Computed values

Formula  Space group  Case  Method  Remark  Result
HCl* on Si-terminated NiSi$_{2}$(111) precovered with 10.4 Si*/nm²  -  cell cross-section 1.15 nm^2  RPBE//rev-vdW-DF2  the same calculation in rev-vdW-DF2 missed its lab check on clean surfaces  adsorption energy (negative if bound) -0.05 eV; change in adsorption energy from the clean surface (positive if weaker) -0.07 eV
Al–Cl scission step Al(C5H7O2)Cl* → Al(C5H7O2)* + Cl* (C5H7O2 = acetylacetonate) on Al/Ru-terminated RuAl(110)  -  acac: acetylacetonate  RPBE//rev-vdW-DF2  the top lies below the separated reactants or products  activation barrier from the adsorbed reactant -0.52 eV
reaction CoCp(CO)2* → CoCp(CO)* + CO* on Co/Si-terminated CoSi(100) precovered with 5.1 CH3 per nm²  -  cell cross-section 1.56 nm^2  RPBE//rev-vdW-DF2  -  energy of the transition state relative to the gas-phase reactant 1.42 eV; energy of the transition state less that on the clean surface, both relative to the gas 1.68 eV
bulk CdTe (F-43m) in which 1.56% of the tellurium sites are occupied by antimony (impurity density 2.3×10²⁰ cm⁻³)  -  periodically arranged neutral impurities, cell dimensions from r2SCAN+rVV10 for the undoped crystal, no spin-orbit interaction  TASK on r2SCAN geometries  not checked against measurements; its carriers are neither clearly free nor bound  shift of the conduction band edge on doping (aligned at the host's cores) 0.027 eV; spectral weight kept by the conduction band edge 100 %; share of the conduction band edge on Sb 0.6 %
wurtzite-structure ZnS with 50% of its cation sites occupied by Cd  -  σ = 0, monodomain, single SQS configuration, Zn$_{24}$Cd$_{24}$S$_{48}$  r2SCAN+rVV10  not checked against measurements  piezoelectric constant e33 0.39 C/m²; piezoelectric constant e31 -0.23 C/m²; piezoelectric constant e15 -0.19 C/m²; piezoelectric constant e31,f of a clamped film -0.39 C/m²
alpha-quartz SiO2  P3221  Mg on Si's site next to interstitial Li, charge +1, spin 1, about C2 symmetry, nucleus: O with 2 Si at 1.59 to 1.64 Å, 2.52 Å from the atom with the most spin, mean of 2 alike  HSE06  the ground state is unsure  principal ¹⁷O hyperfine value (smallest in size) 4.01 MHz; principal ¹⁷O hyperfine value (middle in size) 4.11 MHz; principal ¹⁷O hyperfine value (largest in size) -10.9 MHz; core-polarization part of the isotropic ¹⁷O hyperfine coupling 4.01 MHz
Zn$_{2}$SiO$_{4}$ (amorphous)  -  reaction Zn-O + HCl → Zn-Cl + H-O of one molecule with one Zn-O bond, at one 3.36 Å bond chosen for a low-lying TS, where the attacked Zn has 3 O neighbors and the leaving O has 1 Si and 2 Zn, at 64°, 113° and 139° to the bond  r2SCAN on r2SCAN+rVV10 geometries  the same calculation in r2SCAN+rVV10 missed its lab check on reaction energies; a learned potential made the glass; other bonds change too; the search is unsure in glasses with a metal; the molecule falls apart with no barrier; the attacked bond doesn't fully break; counted from a lower form of the glass  reaction energy (from the free gas and the empty glass, negative if favourable) -1.66 eV
monoclinic ZrO$_{2}$  -  aluminum-germanium pair (AlZr–GeZr), charge -1, atom: Ge with 5 O at 1.83 to 1.95 Å, part of the defect  r2SCAN ΔSCF  such values missed their lab check  core-level Ge 2p binding-energy shift (relative to Ge on Zr's site at charge 0) -0.10 eV; initial-state part of the Ge 2p shift (relative to Ge on Zr's site at charge 0) -0.12 eV; final-state (screening) part of the Ge 2p shift (relative to Ge on Zr's site at charge 0) 0.02 eV
Ir  Fm-3m  step along [1-12] on the (110) surface, unreconstructed, one layer high, from the vicinal (5 3 -1) surface with terraces 4.4 Å wide  PBEsol  -  lowering of the step energy by relaxation (per period) 36 meV; number of missing neighbours per period (within 3.25 Å, beyond the terraces') 1; step period 4.70 Å; step height 1.36 Å
4H-SiC  P6$_{3}$mc  niobium substituting for silicon (NbSi), 4H, site Si_k, q = -1, 2S = 2, no phonon-carrier scattering, directional avg.  HSE06 (partly with r2SCAN force constants) + T-matrix and Boltzmann transport  the same calculation in r2SCAN missed its lab check on dopants that give free carriers; the defect's scattering is probably a little low; leaves out scattering by the defect's spin or reorientation; rough, as its electronic state depends on the k-points  lattice thermal conductivity at 300 K (1e17 defects/cm³) 466 W/(m K); lattice thermal conductivity at 300 K (1e18 defects/cm³) 432 W/(m K); lattice thermal conductivity at 300 K (1e19 defects/cm³) 327 W/(m K); lattice thermal conductivity at 300 K (1e20 defects/cm³) 170 W/(m K)
monoclinic HfO$_{2}$  P2$_{1}$/c  barium-fluorine pair (Ba$_\text{Hf}$–F$_\text{i}$), energetically preferred configuration in each charge state  DD-r2SCAN  not checked against measurements  lowest principal value of the elastic dipole (positive if it expands the crystal) (charge -3, Fermi level at the valence band top) 28.4 eV; middle principal value of the elastic dipole (positive if it expands the crystal) (charge -3, Fermi level at the valence band top) 31.5 eV; highest principal value of the elastic dipole (positive if it expands the crystal) (charge -3, Fermi level at the valence band top) 42.9 eV
clean (10-10) surface of AlN  -  C atom (in C4H10Al; bonded to 3 H and C; C-C 1.55 Å) of reacted AlEt3 (split into C4H10Al (on Al and N) and C2H5 (on Al)), coverage 1.08 × 10¹⁴ cm⁻²  HSE06 ΔSCF on r2SCAN+rVV10 geometries  its lab check passed, but had no case like this; other products may be lower  core-level C 1s binding energy (from the vacuum level of the adsorbate-free surface, calibrated to one measured line) 289.95 eV
cubic BAs  -  bismuth substituting for boron (BiB), total magnetic moment 1 μB for q = +1 and 0 μB for q = 0  r²SCAN  such values missed their lab check  relaxation energy (charge +1, from the geometry of charge 0) 0.12 eV; Huang Rhys factor (charge +1, from the geometry of charge 0) 12; effective phonon energy (charge +1, along the +1/0 configuration coordinate) 10 meV; relaxation energy (charge 0, from the geometry of charge +1) 0.06 eV; Huang Rhys factor (charge 0, from the geometry of charge +1) 8.1; effective phonon energy (charge 0, along the +1/0 configuration coordinate) 7 meV
amorphous GaZnO_x (Ga/Zn = 1/1)  -  Ga atom (bonded to 4 O; 3.82 Å from the defect) at interstitial H (charge +1; as a hydroxyl; nearest metals Zn at 2.3 Å, Ga at 2.6 Å, Ga at 2.6 Å, Zn at 2.6 Å and Zn at 2.7 Å)  r²SCAN  not checked against measurements; a learned potential made the glass; without the cell's charged background, about 0.2 eV higher per unit of positive charge; with the core hole its sign may differ  initial-state Ga 1s binding-energy shift (relative to its element's mean in the defect-free film) 0.10 eV; initial-state Ga 1s binding-energy shift (relative to the same atom without the defect) 0.07 eV
wet-etch step in which aqueous OH⁻ breaks the Y-O bond of the Y$_{2}$O$_{3}$ cluster model Y(OH)F(H$_{2}$O)-OY(OH)$_{2}$(H$_{2}$O)  -  explicit solvation by 3 extra waters, 1 molar etchant, hydrolytic mechanism  ωB97M-V/C-PCM//B3LYP-D4  this method missed its lab check; the change with temperature is unreliable; the metal has fewer neighbors than in many solids, so may react far more easily than its film; the metal may hold too few waters; ωB97M-V's barriers on metals are below measured ones; forms with a further bridge, which can be much lower, were left out  log10 of the Eyring rate per bond in s⁻¹ (80 °C, 1 mol/L of etchant) 8.2
BiSbTe3  P2/m  La on Sb's site, an ordered alloy  HSE06  this method missed its lab check  only stable charge 0.00 e
amorphous In-Ga-Zn oxide (In:Ga:Zn = 1:3:6)  -  O atom (bonded to 1 Ga and 3 Zn; 2.99 Å from the defect) at an O vacancy (charge 0; the missing O was bonded to 4 Zn; nearest metals Zn at 1.6 Å, Zn at 1.8 Å, Zn at 1.9 Å, Zn at 2.6 Å and Ga at 3.5 Å)  r²SCAN  not checked against measurements; a learned potential made the glass; with the core hole its sign may differ  initial-state O 1s binding-energy shift (relative to its element's mean in the defect-free film) -0.42 eV; initial-state O 1s binding-energy shift (relative to the same atom without the defect) 0.01 eV
CaMgSi$_{2}$O$_{6}$ (amorphous)  -  reaction Si-O + NH3 → Si-NH2 + H-O of one molecule with one Si-O bond, at one 1.62 Å bond picked for a low transition state, with the attacked Si bonded to 4 O, and the leaving O to 1 Si, 2 Mg and 1 Ca at angles of 77°, 96° and 147° to the bond  rev-vdW-DF2 on r2SCAN+rVV10 geometries  barely checked against measurements; a learned potential made the glass; other bonds change too; probably about 0.2 eV too low, to judge by coupled cluster on molecules; the search is unsure in glasses with a metal; the highest of 3 saddles; the attacked bond doesn't fully break  transition-state energy (relative to the free gas and the empty glass) 1.27 eV
the aqueous cleavage of the Ti-O bond of Ti(OH)3-OTi(OH)3 (a cluster model of TiO2) by OH⁻  -  4 further explicit waters, etchant at 1 mol/L, hydrolysis  r2SCAN-D4/SMD//B3LYP-D4  this method missed its lab check; the change with temperature is unreliable; the metal has fewer neighbors than in many solids, so may react far more easily than its film; the metal may hold too few waters; ωB97M-V's barriers on metals are below measured ones; forms with a further bridge, which can be much lower, were left out  log10 of the Eyring rate per bond in s⁻¹ (80 °C, 1 mol/L of etchant) 6.6
O dangling bond (backed by one Ge) near the interface of GeO$_{2}$ on Ge(110)  -  1.8 Å into the amorphous GeO2 from interface 1, total charge 0, reaction: O-H → bare O + H in a nearby bond  HSE06 + transition-state theory with a kT/h prefactor  one path at one site in one model; the atom ends bonded to another, not bare; not checked against measurements  log10 of the zero-point-corrected reverse rate per second (at 125 °C) 2.8; log10 of the zero-point-corrected reverse rate per second (at 400 °C) 7.2
hydroxylated α-Al2O3(0001), with 5.1 terminal OH and 5.1 bridging OH per nm²  -  surface O atom (bonded to 3 Al; 2.4 Å below the adsorbate-free surface's top heavy atom) beside reacted aniline (turned into C6H8N (with H from the slab, with no bond to the surface)), coverage 0.73 per nm²  PBEsol ΔSCF on r2SCAN+rVV10 geometries  other products may be lower  core-level O 1s binding energy (from the vacuum level of the adsorbate-free surface, calibrated to one measured line) 535.95 eV; core-level O 1s binding-energy shift (relative to the substrate's own line) -0.56 eV
amorphous hydrogenated silicon carbide (a-SiC:H) containing 42 at.% hydrogen (Si$_{40}$C$_{44}$H$_{60}$ model)  -  reaction Si-C + H2S → Si-SH + H-C of one molecule with one Si-C bond, a 1.89-Å bond chosen so that the product is low in energy, with 4 C on the attacked Si and 1 H plus 3 Si on the leaving C at 84°, 113° and 116° to the bond  r2SCAN on r2SCAN+rVV10 geometries  the same calculation in r2SCAN+rVV10 missed its lab check on reaction energies; the glass is a bond-switching model  reaction energy (from the free gas and the empty glass, negative if favourable) -0.71 eV
adsorbate-free InAs(110)  -  reaction Te(C2H5)2(g) → TeC2H5* + C2H5* (dissociative adsorption; TeC2H5 goes to the In atom and C2H5 to the As atom) at two bonded surface atoms (bare In and bare As), periodic surface cell, 1.57 nm²  transition-state theory on ωB97M-V//r2SCAN+rVV10  r2SCAN+rVV10 missed its lab check on barriers  log10 of the rate constant of crossing the barrier in s⁻¹ (from the adsorbed state, 400 °C) -3.2; log10 of the rate constant of crossing the barrier in s⁻¹ (from the adsorbed state, 550 °C) -0.1; log10 of the rate constant of crossing the barrier in s⁻¹ (from the adsorbed state, 700 °C) 2.0
amorphous phase of In-Ga-Zn-O with 1:4:1 cation stoichiometry  -  O atom (bonded to 1 In and 3 Ga at 1.85 to 2.24 Å), defect-free, melt-quenched sample 8  r2SCAN with semicore states  such values missed their lab check; a learned potential made the glass  quadrupole coupling C_Q of ¹⁷O 1.82 MHz
niobium silicide (NbSi$_{2}$)  P6$_{2}$22  vacancy-assisted silver migration, substitutional on the Si site, paired with V_Si  r²SCAN  not checked against measurements  solute-vacancy binding energy (positive if they attract) 0.27 eV
magnesium oxide (MgO)  -  iron substituting for magnesium (FeMg), charge 0, spin 2, about C2h symmetry, nucleus: Fe with 6 O at 2.12 to 2.15 Å, part of the defect and with the most spin  PBEsol on HSE06 geometries  transition-metal guests' couplings missed their lab check; the orbital term is left out, and may be large  isotropic ⁵⁷Fe hyperfine coupling a -17.6 MHz; axial ⁵⁷Fe hyperfine coupling b (A∥ = a + 2b) 5.39 MHz
amorphous InGaZnO$_{4}$ with a low mass density of 5.53 g cm⁻³  -  Zn atom (bonded to 4 O; 3.99 Å from the defect) at two interstitial H from a split H2 (charge 0; as one H on metal and a hydroxyl; the metals nearest to either H are Zn at 1.6 Å, Ga at 2.4 Å, Zn at 2.5 Å, Ga at 2.6 Å and Zn at 2.7 Å)  r²SCAN  such values missed their lab check; a learned potential made the glass  quadrupole coupling C_Q of ⁶⁷Zn -20.9 MHz; field-gradient asymmetry η 0.89
hexagonal La2O3  P-3m1  N on O's site next to Sr on La's site, charge +3, at a 4-fold site of O, C1 but nearly Cs symmetry, local vibrational mode: the highest of 3  PBEsol at r2SCAN's lattice  its lab check passed, but had no case like this  harmonic wavenumber 1069 cm-1
Os_1 on Au(100)  -  -  r2SCAN+rVV10  this method missed its lab check on barriers; the adatom is metastable, as it's lower once it enters or rearranges the surface  hopping diffusion barrier in the easiest direction 1.438 eV; barrier for exchange with a surface atom 0.135 eV
isolated Fe adatom on Cl-passivated Si(111) with one Cl per top-layer Si atom  -  -  PBEsol  the same calculation in r2SCAN+rVV10 missed its lab check on metal adatoms; the adatom is metastable, as it's lower once it enters or rearranges the surface  adsorption energy from the free atom (negative if bound) -3.878 eV
Ti_Si in the vicinity of the SiO$_{2}$/Si$_{3}$N$_{4}$ heterointerface  -  layer: amorphous SiO$_{2}$, distance from interface 2: 1.1 Å, bonded atoms: 1 N + 3 O  HISS  one site in one model; shallow levels aren't counted  stable charge with the Fermi level at the VBM of amorphous Si3N4 0.00 e; stable charge with the Fermi level at the CBM of amorphous Si3N4 -1 e
hafnium zirconium oxide (HfZrO$_{4}$)  Pc  rhodium substituting for hafnium (RhHf), total magnetic moment 1 μB for q = 0 and 0 μB for q = -1  DD-r2SCAN  the host also self-traps holes; from an extrapolated curve; such barriers missed their lab check, and real ones can be far lower  classical capture barrier from the configuration-coordinate curves (hole capture at charge -1) 0.59 eV